DFT results

DFT (PBE) run on Ca₄In₂N in I4₁/amd finished: volume = 25.3 Å³ per atom
r2SCAN meta-GGA run on SrMg2NiAs2 in P2/c, no spin finished: volume = 20.7 Å³ per atom